[learned potential, on a structure that it relaxed and DFT didn't] (110)-oriented AlGa2Ru2 surface (#139): adsorption energy of H by a learned potential, on a structure that it relaxed and DFT didn't = -0.62 eV, adsorption energy of CH3 by a learned potential, on a structure that it relaxed and DFT didn't = 0.29 eV, adsorption energy of H less that of CH3 by a learned potential, on a structure that it relaxed and DFT didn't = -0.91 eV